ωB97X-D3(BJ) run on gaseous ZrMeCl2⁺, singlet, cation of: dichloro(methyl)zirconium finished: net atomic charge of zirconium in the Hirshfeld scheme = 1.07 e, total Hirshfeld charge of the methyl group = 0.00 e, q_Hirshfeld per Cl atom = -0.04 e